Compound; Symmetry; Case; Method; Remark; Result
β-CoAl; -; +1.5% shear strain between [001] and [110]; PBEsol+DMFT; -; "maximum PM-phase persistent d-shell moment 0.144 μ_B; largest instantaneous d-shell moment m_inst 1.314 μ_B; mass enhancement m*/m 1.381"
BaAlAs₂O₈; P-3m1; -; r²SCAN; without LO-TO splitting; highest Γ-point phonon frequency 956 cm-1
In3GaSe4; Cmcm; on the lattice of In3GaTe4; HSE06; -; calculated E_gap 1.5 eV
Ba2Cu3AgO4; C2/m; at 1.5 GPa; r²SCANh; -; calculated E_gap 2.7 eV
CaPb₄Se₃S₂; Cm; -; r²SCAN; -; "ε_∞ (isotropic average) 12.18; direction-averaged n(0) 3.490"
B₂Al₂NAsP₂; C2; -; HISS; -; calculated E_gap 1.2 eV
Ba₄SbAs; P4/mmm; on the lattice of Sr4SbAs; r²SCAN; -; "⟨d_NN⟩ 3.252 Å; ⟨d_NN⟩ (Ba site, 10-fold coordination) 3.610 Å"
VAg₄; C2/m; -; PET-OMat-S (machine-learned potential); -; V/N 17 Å³ per atom
CdHg₄S₃Te₂; Cm; -; r²SCAN; -; average distance between S and its 4 nearest neighbours 2.591 Å
InGa2BP3Sb; Amm2; -; AM05; -; V/N 21 Å³ per atom
ZrTiPt₂Si₂; P-4m2; -4.5% biaxial strain in the (001) plane; r²SCAN; -; "ΔE vs. the undeformed cell 55.52 meV/atom; mean in-plane stress (negative in compression) -11.11 GPa"
Hf₃AgCu₂; P4/mmm; -; PBEsol; -; V/N 17 Å³ per atom
SO2; P212121; +1.5% shear strain between [001] and [010]; TPSSh; -; calculated smallest direct gap 4.256 eV
Ta₆Cu₃Ag; Amm2; -; r²SCAN; -; density of states within about 0.2 eV of the Fermi energy 0.557 states/eV per atom
TiSi3O8; P-4; -; AM05; -; calculated smallest direct gap 4.380 eV
SrLaNb2O6; I-42m; -; r²SCAN; -; "D_calc 6.414 g/cm^3; ⟨d_NN⟩ 2.156 Å; a 5.673 Å; lattice parameter c 8.179 Å; ⟨d_NN⟩ (Nb site, 6-fold coordination) 2.040 Å"
Hg₃ZnSe₂Te₂; R3m; -; r²SCAN+D4; -; V/N 30 Å³ per atom
Ba₂Cu₂MnO₂Se₂; I4/mmm; -; PBEsol; without LO-TO splitting; highest Γ-point phonon frequency 412 cm-1
NaLiAu₂Pb₂Te₄; P2; -1% uniaxial strain along [100]; HSE06; -; calculated E_gap 1.3 eV
Nb5VAl2; I4/mmm; -; HSE06; -; compression modulus 166 GPa
MgZn₂S₃; I-4m2; at 1 GPa; PET-OMat-S (machine-learned potential); -; "lattice thermal conductivity at 300 K, averaged over x, y and z 15.08 W m-1 K-1; lattice thermal conductivity perpendicular to the c axis at 300 K 16.50 W m-1 K-1; mean phonon thermal conductivity κ_ph at 300 K, excluding phonon-isotope scattering 15.65 W m-1 K-1"
VMo₂TaS₈; Pmm2; +4.5% shear strain between [010] and [100]; r²SCAN+D3(BJ); without LO-TO splitting; highest Γ-point phonon frequency 431 cm-1
In₅P₂AsSb₂; R3m; -; HSE06; -; formation energy -0.2 eV/atom
WMoPt2; P4/mmm; -; r²SCAN; -; V/N 15 Å³ per atom